First-principles data

(1 1 0) Pb3SeTe2 surface (I4/mmm, tetragonal), 9.5 Å thick
functional: AM05
remark: doubtful: it includes the strain energy of another functional's geometry
surface energy: 0.23 J m⁻²

(1 0 0) ordered TiGe0.5Si1.5 surface (C2, monoclinic), 6.3 Å thick
functional: DFT (LDA)
remark: doubtful: it includes the strain energy of another functional's geometry
surface energy: 2.06 J m⁻²

(1 1 0) zinc blende BP surface, 20.8 Å thick
functional: DFT-PBEsol
surface energy: 2.23 J m⁻²

Cd4SSeTe2 (Cm), (010) surface, 11.0 Å film
functional: MACE-MPA-0+D3(BJ) (machine-learned potential)
surface energy: 0.35 J m⁻²